Sr2LiAgIn4Sn2 in Aem2, no. 39, superlattice period 2 + 2 by PET-OMat-S (machine-learned potential) -> bulk modulus 35 GPa
HfTiFe3As2 in R3m, 1 + 1 superlattice by hybrid DFT (HSE06) -> volume 13.2 Å³ per atom
SrCuAlN in P4/nmm by mBEEF (remark: doubtful) -> density of states within about 0.4 eV of the Fermi level 0.282 states/eV per atom
NaLiCa2Cl6 in R3, no. 146, superlattice period 1 + 1 by hybrid DFT (HSE06) -> density 2.127 g/cm³, mean distance to the nearest neighbour 2.667 Å, lattice constant a 6.845 Å, lattice constant c 18.63 Å, mean distance from Li to its 6 nearest neighbours 2.650 Å, mean distance from Na to its 6 nearest neighbours 2.818 Å
SrPt3C in P4mm by DFT (r2SCAN) -> formation energy -0.28 eV per atom
ZrTiPt2Si4 in C2/m, 2 + 2 superlattice by MS-PBEl -> density of states within about 0.4 eV of the Fermi level 0.286 states/eV per atom
LaAlTeSe in Pm, no. 6, superlattice period 3 + 3 by DFT (r2SCAN) -> theoretical band gap 0.56 eV
AgGaSe2 in P-4m2, no. 115 by DFT (r2SCAN) -> elastic constant C44 21.31 GPa, Poisson's ratio (Hill average) 0.358, longitudinal speed of sound in a polycrystal 3.825 km/s, transverse speed of sound in a polycrystal 1.798 km/s, elastic Debye temperature 206.5 K; vs measured: AgGaSe2 (chalcopyrite, I-42d): Debye temperature = 156 K
chalcopyrite ZnSnSb2 by DFT (LDA) (remark: doubtful: it includes the strain energy of another functional's geometry) -> formation energy -0.02 eV per atom
MgTiIrZn in F-43m by SG4 -> volume 14.9 Å³ per atom
AlGaB2N3Sb in R3m, no. 160, superlattice period 2 + 2 by rev-vdW-DF2 (remark: doubtful: differences from other cells or methods may come from unequal k-meshes, smearings or other settings) -> density of states within about 0.4 eV of the Fermi level 0.114 states/eV per atom
Zr8NiPtAl2 in P422, no. 89 by hybrid DFT (HSE06) -> density of states within about 0.4 eV of the Fermi level 0.956 states/eV per atom